Crystal  System  Theory  Remark  Result
α-cristobalite SiO2(101) with 4.9 single silanols per nm²  band of the umbrella of SiH3 bonded to O (mixed with the O-Si stretch of SiH3 bonded to O; the lower in wavenumber of 2 such; one mode per cell) at the reacting site after the step Hf-O-H* + SiH3(NiPr2) → Hf-O-SiH3* + HNiPr2 (earlier: HfCl4 binds at O-H and loses Cl as HCl, then H2O replaces the grafted group's Cl with OH, releasing HCl (three times)), 1.6 nm² cell  rev-vdW-DF2  not checked against measurements; the product may have lower forms  IR intensity per cell with the field normal to the surface 550 km/mol
hydroxylated α-Al2O3(0001) slab bearing 15.3 bridging OH per square nanometer of surface  band of the bend of CH bonded to two C and Hf (the 2nd highest in wavenumber of 8 such; one mode per cell) at the reacting site after the step O-H* + Hf(MeCp)2Me(OMe) → O-Hf(MeCp)2(OMe)* + CH4, 1.4 nm² cell  r²SCAN+rVV10  not checked against measurements; the product may have lower forms  IR intensity per cell with the field normal to the surface 0.3 km/mol
slab of Si(001) with an otherwise unterminated 2×1 surface  band of the Si-H stretch of SiH bonded to Ge and two Si (one mode per cell) at the reacting site before the step H* + Cl* → HCl(g) (at the two atoms of one dimer (Si-H and Ge-Cl)), 2.4 nm² cell  PBEsol  not checked against measurements; rough, from few k-points  IR band intensity per simulation cell (sum over both field directions parallel to the surface) 18 km/mol
(2×1)-reconstructed Ge(100) surface with each dimer capped by one OH and one H and all OH on the same side of the row  band of the Ge-O stretch of O bonded to Ge and Hf (mixed with the Hf-O stretch of O bonded to Ge and Hf; the higher in wavenumber of 2 such; one mode per cell) at the reacting site after the step O-H* + Hf(NMe2)4 → O-Hf(NMe2)3* + HNMe2, 1.3 nm² cell  PBEsol  not checked against measurements; the product may have lower forms; rough, from few k-points  IR band intensity per simulation cell (sum over both field directions parallel to the surface) 220 km/mol
NH2/NH-terminated amorphous Si3N4 (4.3 NH2/nm², 4.3 NH/nm²)  band of the antisymmetric Si-N stretch of NH bonded to two Si (one mode per cell), 1.2 nm² cell  PBEsol  not checked against measurements; one small patch, and a learned potential made the glass; rough, from few k-points  IR band intensity per simulation cell (sum over both field directions parallel to the surface) 300 km/mol
hydroxylated MgO(111), with 13.1 bridging OH per nm²  band of the Mo-O stretch of O bonded to three Mg and Mo (mixed with the skeletal bend at Mg bonded to six O; one mode per cell) at the reacting site after the step O-H* + MoO2Cl2 → O-MoO2Cl* + HCl, 0.9 nm² cell  rev-vdW-DF2  not checked against measurements; the product may have lower forms  IR intensity per cell with the field normal to the surface 93 km/mol
hydroxylated monoclinic HfO2(-111) slab carrying 2.3 bridging and 2.3 terminal OH groups per square nanometer  band of the bend of OH bonded to two Hf (the 4th highest in wavenumber of 4 such; one mode per cell) at the reacting site after the step O-H* + WF6 → O-WF5* + HF, 1.3 nm² cell  rev-vdW-DF2  not checked against measurements; the product may have lower forms  IR intensity per cell with the field normal to the surface 1.8 km/mol
OH-terminated 4H-SiC(0001) (one OH per surface Si atom)  band of the O-H stretch of weakly hydrogen-bonded OH bonded to Si (one mode per cell) at the reacting site after the step O-H* + SiMe3(NMe2) → O-SiMe3* + HNMe2, 1.0 nm² cell  PBEsol  not checked against measurements; an idealized termination; the product may have lower forms; rough, from few k-points  IR band intensity per simulation cell (sum over both field directions parallel to the surface) 240 km/mol
clean Si0.75Ge0.25(001)-2×1  band of the rock of SiH2 bonded to two Si (mixed with the wag of H bonded to two Si; motion of the slab's own bonds; the higher in wavenumber of 2 such; one mode per cell) at the reacting site after the step Si2H6(g) → Si2H5* + H* (at the two atoms of one dimer (bare Si and bare Si)), 2.4 nm² cell  PBEsol  not checked against measurements; the product may have lower forms; rough, from few k-points  IR band intensity per simulation cell (sum over both field directions parallel to the surface) 40 km/mol
hydroxylated β-Ga2O3(010) (5.8 terminal OH/nm², 5.8 bridging OH/nm²)  band of the Ga-O stretch of OH bonded to Ga (the 3rd highest in wavenumber of 3 such; 2 modes per cell), 1.4 nm² cell  r²SCAN+rVV10  not checked against measurements; noisy force constants  IR intensity per cell with the field normal to the surface 8.7 km/mol
(2×1)-reconstructed Si0.5Ge0.5(100) surface with each dimer atom capped by a single H  band of the antisymmetric C-H stretch of CH3 bonded to N (the higher in wavenumber of 2 such; 3 modes per cell) at the reacting site after the step Si-H* + Hf(NMe2)4 → Si-Hf(NMe2)3* + HNMe2, 1.2 nm² cell  PBEsol  not checked against measurements; one random arrangement of the alloy; the product may have lower forms; rough, from few k-points  IR band intensity per simulation cell (sum over both field directions parallel to the surface) 49 km/mol
saturated AlN(10-10) with one Al–NH2 bond per topmost Al and one N–H bond per topmost N  band of the bend of NH bonded to three Al (the lower in wavenumber of 2 such; 2 modes per cell) at the reacting site before the step N-H* + HfCl4 → N-HfCl3* + HCl, 0.9 nm² cell  rev-vdW-DF2  not checked against measurements  IR intensity per cell with the field normal to the surface 0.8 km/mol